First-principles data

Task: estimate the WC result for Ti₃CuZn₂ (P4/mmm) (remark: doubtful).
Answer: magnetic moment 0.0 μB/atom

Q: What does PBEsol+SOC give for CoPt2Sn (P4/mmm) (on the lattice of RhPt2Sn)?
A: The magnetic moment is 0.3 μB/atom.

Task: estimate the DFT (LDA) result for HfZrVNi (P4mm).
Answer: magnetic moment 0.0 μB/atom

Q: What does DFT-HSE06 give for FeBe₃ (P4/mmm) (uniaxial strain ∥ [110]: +0.8%) (remark: not the ground state; doubtful: it relaxed to a cell whose proportions differ from the given one's by over 8%)?
A: The magnetic moment is 0.0 μB/atom.

Task: estimate the DFT-HSE06 result for Sr₂MnO₄ (I4/mmm) (-1.2% (100) biaxial strain) (remark: not the ground state).
Answer: magnetic moment 0.4 μB/atom

Task: estimate the DFT-r2SCAN result for TiN (P6̄m2) (in the MoN lattice).
Answer: magnetic moment 0.4 μB/atom

Q: What does BLYP give for YNi₂Al₃ (P6/mmm) (in the YPd₂Al₃ lattice)?
A: The magnetic moment is 0.0 μB/atom.

Task: estimate the DFT-HSE06 result for VZr2S3Se3 (P3m1).
Answer: magnetic moment 0.1 μB/atom